First-principles data

Task: estimate the r2SCAN+rVV10 with HSE06 band edges result for lithium replacing cadmium in rhombohedral AlCdAsSe [R3m] (in the growth limit that most favours this defect) (remark: further charges may be stable).
Answer: defect formation energy ΔH_D,q (q = 0, E_F = E_V) 1.07 eV and defect formation energy ΔH_D,q (q = -1, E_F = E_V) 1.53 eV

Task: estimate the r2SCAN meta-GGA result for AlTa₄C₃ MAX phase.
Answer: DOS at the Fermi level (SOC included) 0.24 per eV per atom and cohesive energy per atom with spin-orbit coupling (SOC) 7.65 eV per atom

Task: estimate the r2SCAN meta-GGA result for the (100) surface of CrNiP [Pnma] (ending in Cr over Ni).
Answer: half the trace of the surface stress tensor (tensile positive) -0.2 N/m

Task: estimate the r2SCAN meta-GGA result for a single magnesium impurity atom in tetragonal ScSbSe [P4/nmm] (remark: it replaces Sc; with a chemical potential of -2.24 eV for the replaced atom).
Answer: enthalpy of solution from the pure element -1.10 eV